Simulation summary

We ran r²SCAN+rVV10 with HSE06 band edges on Cl vacancy in Cs2GeCl6 (Fm-3m) and found that its zero-phonon line (ZPL) for hole capture at q = 0 is 2.53 eV, its Franck–Condon shift for hole capture at charge 0 is 1.26 eV, its mean phonon energy Eph for capture of a hole by the 0 charge state is 26 meV, its Huang–Rhys factor (lower bound) for hole capture in the 0 charge state is 47.6, its classical hole capture barrier (q = 0) is 0.32 eV and its emission maximum assuming radiative hole capture by a center of charge 0 is 1.27 eV.

We ran r2SCAN meta-GGA on the (100) face of Gd₂HfO₅ (gadolinium hafnium oxide) (Cmcm) (Gd₂HfO₅ termination above Gd₂HfO₅) and found that its surface relaxation Δz of the outer Gd atoms (relative to the slab center, outward positive) is 0.01 Å and its surface relaxation Δz of the outer Hf atoms (relative to the slab center, outward positive) is -0.25 Å.